When the (10-11) face of rhombohedral As3P (R-3m, No. 166) (21.7 Å slab) is calculated with DFT (PBEsol), the work function is 4.45 eV.

When a two-dimensional structure of monoclinic In3GaTe2Se2 (Cm, No. 8) (1 monolayer) is calculated with hybrid DFT (HSE06) (remark: doubtful), the electron affinity is 4.07 eV.

When the (001) surface of rock-salt PbTe (Fm-3m) (16.1 Å film) is calculated with DFT (PBEsol), the surface energy is 0.24 J/m2.

When the (010) face of orthorhombic Ta2NbCN2 (Amm2, No. 38) (13.7 Å slab) is calculated with DFT (r2SCAN), the surface energy is 3.36 J/m2.

We ran DFT (PBEsol) on the (10-10) face of trigonal intermetallic AuCuSn2 (P-3m1, No. 164) (3.7 Å slab) and found that its surface energy is 0.71 J/m2.

We ran DFT (PBEsol) on CuPt-ordered InGaAs2 (R3m) and found that its lattice constant a is 4.160 Å and its lattice constant c is 20.45 Å.

When Ge substituting for As (site 2 of 2) in Al2PAs (Cm) (1 in 12) is calculated with DFT (PBE), the substitution energy is 2.00 eV.

When a germanium-on-nitrogen substitution (Ge_N) in indium nitride InN (site fraction 1/18) is calculated with DFT (PBE), the lattice constant a is 3.614 Å, the lattice constant c is 5.900 Å, the mean distance from the doped site to its 4 nearest neighbours is 2.523 Å and the change in volume per atom is 3.821 %.

We ran DFT (PBEsol) on a chlorine-on-selenium substitution (Cl_Se) in monoclinic CdMnSeTe (Cm, No. 8) (site fraction 1/8) (remark: doubtful) and found that its net spin moment of the cell is 0.001 μB and its largest spin moment on one atom is 3.914 μB.

When Al2PSb (R3m) is calculated with DFT (PBEsol), the volume is 24.5 Å³/atom.

We ran MACE-MPA-0 (machine-learned potential) on the (110) face of bcc Ta (16.4 Å slab) and found that its surface energy is 2.21 J/m2. As measured, Ta (Im-3m) has a mean surface energy of 2.5 J/m² (solid-vapor, at the melting point).

We ran PBE0@PBE on orthorhombic Sb2S2BrI (Pmn2_1, No. 31) and found that its theoretical smallest direct gap is 3.149 eV.

We ran DFT (PBE) on zincblende BeS (F-43m, No. 216) and found that its volume is 14.5 Å³/atom.

We ran DFT (PBE) on orthorhombic yttrium lead tantalum oxide YPb2TaO6 (Amm2, No. 38) and found that its lowest optical phonon at the zone centre (negative if imaginary) is 44.85 cm⁻¹.

We ran r²SCAN+SOC on the (100) face of tetragonal titanium tungsten oxide TiWO4 (I-4m2, No. 119) (3.9 Å slab) and found that its density of states within about 0.2 eV of the Fermi level is 0.351 states/eV per atom.

When a neutral hafnium vacancy (V_Hf) in a sheet of hafnium zirconium sulfide Hf2ZrS6 (relative to the pure elements, supercell of 36 atoms) is calculated with DFT (PBE) (remark: doubtful: it includes the strain energy of another functional's geometry), the formation energy is 9.35 eV.

When trigonal aluminum gallium phosphide Al5GaP6 (P31m, No. 157) is calculated with DFT (PBE), the static dielectric constant is 10.8.

We ran DFT (PBE) on the (001) face of rocksalt ZnO (Fm-3m, No. 225) (10.8 Å slab) and found that its mean distance to the nearest neighbour is 2.150 Å, its distance between the film's outermost nuclei is 8.678 Å and its shortest distance between two atoms is 2.131 Å.

We ran PBE+D3(BJ) on a sheet of SnCuO2 (P4mm) (1 layer) and found that its cleavage energy is 0.38 J/m2.

When a (001)-cut slab of calcium silicide CaSi (thickness ≈ 10 Å, Sc substituted for the outermost Ca) is calculated with DFT (r2SCAN), the work function is 3.67 eV.

When monoclinic Zr4AsP7 (Pm, No. 6) is calculated with PET-OMat-S (machine-learned potential), the shear modulus (Hill average) is 80.26 GPa, the Young's modulus (Hill average) is 196.6 GPa, the highest zone-centre vibration of the computed cell is 371.9 cm⁻¹ and the energy of mixing from ZrAs2 and ZrP2 in the Pnma structure is 14.22 meV/atom.

We ran revPBE on the (11-20) surface of HgZnSeTe (R3m) (6.5 Å film) (remark: doubtful: it includes the strain energy of another functional's geometry) and found that its surface energy is 0.16 J/m2.

When the (110) face of cubic lithium iodide LiI (Fm-3m, No. 225) (4.3 Å slab) is calculated with PBEsol+D3, the surface energy is 0.36 J/m2.

When monoclinic CdSnAsP (Cc, No. 9) is calculated with PET-OMat-S (machine-learned potential), the volume is 27.8 Å³/atom.